r2SCAN+rVV10 run on clean (100) surface of TiN, surface Ti atom (bonded to 5 N, and to Cl of the adsorbate; level with the adsorbate-free surface's top heavy atom; one of 4 alike) beside intact adsorbed GeCl4, adsorption density 0.86 nm⁻² (remark: partly dissociated, with a bond stretched by over 18%) finished: smallest bond length d(Ti–N) = 2.10 angstrom, longest Ti-N bond distance = 2.13 angstrom, surface–adsorbate Ti–Cl bond length = 2.50 angstrom